Simulation summary

| Formula | Symmetry | System | Theory | Remark | Result |
|---|---|---|---|---|---|
| Ti(CH3)Cl3(ads) + AlCl2(ads) → Ti(CH3)Cl2(ads) + AlCl3(ads) on Al-terminated γ-TiAl(110) | - | - | RPBE//rev-vdW-DF2 | - | E_a relative to separately adsorbed reactants 0.48 eV |
| an isolated pair of neutral C and La atoms | - | lowest electronic state found, the interaction energy over the bare nuclei's repulsion | scalar-relativistic r²SCAN | not checked against measurements; r2SCAN's free La atom has a configuration that isn't the lowest in CCSD(T) | screening function at r = 1.4 Å 0.000650; screening function at r = 1.5 Å -0.000359; screening function at r = 1.6 Å -0.00105 |
| rupture of the Ge–H bond of the Ge model cluster GeH(GeH3)(OH)–H by HF(aq) | - | microsolvated by 3 additional H2O, c(etchant) = 1 mol/L, direct path without an adduct | LC-ωPBE-D3(BJ)/SMD//B3LYP-D4 | this method missed its lab check | Gibbs free energy of association of the separated reactants into the reactant complex at 25 °C 17.9 kJ/mol; ΔG‡ vs. separated reactants (Ge–F formation, Ge–H cleavage, 4 H transfers, 25 °C) 127.5 kJ/mol; ΔG of the product complex vs. separated reactants (25 °C) -7.7 kJ/mol |
| the reaction HCl* → Cl* + H* on Al/Ni-terminated NiAl(110) | - | - | r²SCAN+rVV10//rev-vdW-DF2 | not checked against measurements | ΔE_rxn (species adsorbed separately) -1.40 eV |
| otherwise hydrogen-terminated Si(110) surface | - | band of the symmetric Si-Cl stretch of Cl bonded to Si (mixed with the Si-Si stretch of SiH bonded to two Cl and Si; one mode per cell) at the reacting site after the step SiHCl3(g) → SiHCl2* + Cl* (at two bonded surface atoms (bare Si and bare Si)), computational cell 1.3 nm² in area | DFT (PBEsol) | the product may have lower forms | harm. freq. 520 1/cm |
| clean Ru(0001) vs. amorphous HfO2 with 6.7 OH/nm² | - | initial uptake of tetrakis(dimethylamido)hafnium after the inhibitor trimethoxy(propyl)silane (100 Pa; a full layer wherever it stays), precursor supplied at 10 Pa | transition-state theory on r²SCAN+rVV10 (no better than guessing on published processes) | this method missed its lab check on sticking probabilities; first steps on ideal surfaces, not a film's selectivity; one patch of a glass that a learned potential made; the limits are for a further step that takes 1 s or no time; this approach missed its lab check on selectivity; uptake on Ru(0001) may be too high | lower bound on the uptake rate on Ru(0001) relative to that on HfO2 at 150 °C, as log10 -1.2; upper limit of log10(R_Ru(0001)/R_HfO2) for uptake at 150 °C 10.6 |
| reactant adduct in the vapor-phase protolysis step SiH3N(CH3)2 + HCl → SiH3Cl + HN(CH3)2 | - | in the singlet electronic state | r²SCAN-D4//ωB97X-D3(BJ) | not checked against measurements | enthalpy change from the free reactants at 298 K -41.3 kJ/mol |
| HfZrO4 | Pc | Ga on Hf's site, polar orthorhombic phase, Hf and Zr in alternate (001) planes, charge 0, spin 1/2, about C1 symmetry, nucleus: O with 1 Ga at 2.03 Å, 1 Hf at 2.36 Å and 1 Zr at 2.36 Å, with the most spin | PBEsol on HSE06 geometries | a lower, rearranged state exists | isotropic hyperfine interaction with the oxygen-17 nucleus -25.6 MHz; electron–nuclear dipolar coupling constant T for ¹⁷O (A∥ = A_iso + 2T) -87.4 MHz; electric quadrupole interaction constant eQV_zz/h of O-17 -8.02 MHz; ∫(ρ↑ − ρ↓) dV over the atom's Voronoi cell 0.589 electrons |
| CH3C(CH3)NH on the (111) surface of molybdenum | - | - | detailed balance with unit sticking on r²SCAN+rVV10//rev-vdW-DF2 | the same calculation in rev-vdW-DF2 missed its lab check on binding energies | log10 k_des(200 °C) in s⁻¹ -6.7; log10 k_des(300 °C) in s⁻¹ -2.4; log10 k_des(400 °C) in s⁻¹ 0.6 |
| amorphous indium gallium zinc oxide with an atomic ratio of In:Ga:Zn = 10:1:1 | - | Zn atom (bonded to 5 O at 2.01 to 2.18 Å), pristine structure from quench run 2 | r2SCAN meta-GGA | such values missed their lab check; a learned potential made the glass | nuclear quadrupole coupling constant C_Q of ⁶⁷Zn 25.5 MHz; electric field gradient asymmetry parameter 0.54 |
| gaseous InF3(PMe3) | - | name: trifluoro(trimethylphosphine)indium | B2GP-PLYP-D3(BJ)//ωB97X-D3(BJ) | not checked against measurements | VIE 10.61 eV; adiabatic ionization potential (cation consists of loosely bound fragments) 9.01 eV; EA_ad 0.98 eV; vertical detachment energy of the anion 2.53 eV |
| reaction Ru(Me-amd)2(CO)* → Ru(Me-amd)(CO)* + Me-amd* on Al-terminated RuAl(100) | - | Me-amd: N,N'-dimethylacetamidinate | harmonic transition-state theory on rev-vdW-DF2 | this method missed its lab check on barriers; the barrier may be too low, as DFT didn't follow the whole path | log10 k_f(200 °C) in s⁻¹ 9.6; log10 k_f(300 °C) in s⁻¹ 10.3; log10 k_f(400 °C) in s⁻¹ 10.8; log10(k_rev/s⁻¹) at 300 °C, per site at unit coverages 2.6 |
| interstitial Ag in amorphous TiN | - | initially placed in the largest voids and relaxed, averaged over sites | RPBE on r²SCAN geometries | not checked against measurements; a learned potential made the glass; the glass settled further at some sites | solution energy with respect to elemental bulk Ag 1.95 eV |
| amorphous InGaZnO4 of low density (5.53 g/cm³) | - | Zn atom (bonded to 4 O; 3.50 Å from the defect) at interstitial H (charge -1; as H on metal; nearest metals Ga at 1.6 Å, Zn at 2.0 Å, Ga at 2.6 Å, Zn at 3.1 Å and In at 3.2 Å) | r2SCAN meta-GGA | not checked against measurements; a learned potential made the glass; usually not the lowest form at this charge; without the cell's charged background, about 0.2 eV higher per unit of positive charge; with the core hole its sign may differ | initial-state zinc 1s core-electron binding energy minus its mean value in the film without defects -0.05 eV; defect-induced initial-state shift in the Zn 1s binding energy of the same atom -0.23 eV |
| gas-phase reaction Cr(CO)5(NCMe) → Cr(CO)4(NCMe) + CO | - | NCMe: acetonitrile | a collision-limit estimate on ωB97M-V//PBE0-D3(BJ) | not checked against measurements | log10 of an upper bound on the high-pressure rate constant in s⁻¹ at 200 °C 3.3; log10 of an upper bound on the high-pressure rate constant in s⁻¹ at 300 °C 6.0; log10 of an upper bound on the high-pressure rate constant in s⁻¹ at 400 °C 8.0 |
| amorphous In-Ga-Zn oxide (In:Ga:Zn = 4:1:1) | - | In atom (bonded to 5 O; to 6 O without the defect; 2.83 Å from the defect) at an O vacancy (charge 0; the missing O was bonded to 3 In and 1 Ga; nearest metals Ga at 1.5 Å, In at 1.8 Å, In at 2.3 Å, In at 2.8 Å and In at 3.8 Å) | r2SCAN meta-GGA | such values missed their lab check, which had only other elements; a learned potential made the glass | ¹¹⁵In quadrupole coupling C_Q (eQV_zz/h) 154 MHz; electric field gradient asymmetry parameter 0.61 |
| TiN(001)/a-HfO2/a-SiO2/TiN(001) with 1.7 nm⁻² of excess O | - | model's only O atom bonded to one Si and one Ti in the amorphous HfO2 in a stack | PBEsol on r²SCAN geometries | atoms' shifts narrowly missed their lab check; one small model of the interface; the shift's zero is unsure by a few tenths of an eV | initial-state O 1s binding-energy shift (relative to the mean line 3 to 5.5 Å from the metal in the amorphous HfO2) -0.88 eV |
| amorphous indium gallium zinc oxide with an atomic ratio of In:Ga:Zn = 2:1:1 | - | O atom (bonded to 1 In and 3 Zn; 3.54 Å from the defect) at interstitial H (charge +1; as a hydroxyl; nearest metals Zn at 2.3 Å, In at 2.6 Å, In at 2.7 Å, In at 2.9 Å and In at 2.9 Å) | HSE06 on r²SCAN geometries | such values missed their lab check; a learned potential made the glass | ¹⁷O QCC (C_Q) 3.93 MHz |
| the reaction RhO(Me-amd)* → RhO* + Me-amd* on Rh(111) | - | Me-amd: N,N'-dimethylacetamidinate | harmonic transition-state theory on RPBE//rev-vdW-DF2 | - | log10 k_f(200 °C) in s⁻¹ 10.1; log10 k_f(300 °C) in s⁻¹ 10.8; log10 k_f(400 °C) in s⁻¹ 11.3; log10(k_rev/s⁻¹) at 300 °C, per site at unit coverages 10.3 |
| ε-Ti2N | P42/mnm | - | optB88-vdW//rev-vdW-DF2 | not checked against measurements | enthalpy of formation at 298 K from solid Ti and N2 gas at 1 bar (harmonic approximation) -1.432 eV per atom |
| the gas-phase reaction Zr(CF3)(OMe)3 → Zr(OMe)3 + CF3 | - | - | a collision-limit estimate on ωB97M-V//PBE0-D3(BJ) | not checked against measurements | log10 of an upper bound on the high-pressure rate constant in s⁻¹ at 200 °C -15.6; log10 of an upper bound on the high-pressure rate constant in s⁻¹ at 300 °C -9.4; log10 of an upper bound on the high-pressure rate constant in s⁻¹ at 400 °C -5.1 |
| amorphous HfO2 with 6.7 OH/nm² | - | tetrakis(tert-butoxo)hafnium adsorbed on a full inhibitor layer of acetic acid (bound by AcOH + OH* → C2H3O2* + H2O; 6.7 per nm²), in-plane cell area 1.19 nm², pressure of the gas 10 Pa | transition-state theory on ωB97M-V//r²SCAN+rVV10 | not checked against measurements; crowded by its periodic images; one patch of a glass that a learned potential made; with estimated vibrations | log10 of the equilibrium fractional coverage of the molecular (non-dissociated) precursor state at 250 °C, ignoring its reactions -7.1 |
| 4H-SiC (11-20) surface with the remaining sites H-covered | - | reaction PH2* → PH* + H* (decomposition of an adsorbed fragment; the group's H moves to a surface C atom that is bonded to its site) at two bonded surface atoms (Si-PH2 and bare C), slab model with a 1.07 nm² lateral cell | ωB97M-V//r²SCAN+rVV10 | r2SCAN+rVV10 missed its lab check on barriers | activation energy 1.12 eV; reverse activation energy 2.05 eV |
| pristine Cu(111) | - | reaction [C6H5N]H* + RuO4 → [C6H5N]ORuO2(OH)* at a full inhibitor layer of aniline (bound by aniline → C6H6N* + ½ H2; 5.4 per nm²), 1.48 nm² of surface per supercell | optB88-vdW//r²SCAN+rVV10 | not checked against measurements | apparent activation energy relative to the separated reactants 0.01 eV; transition-state energy relative to the adsorbed state 0.66 eV; energy change of reaction from isolated reactants to adsorbed products -1.31 eV |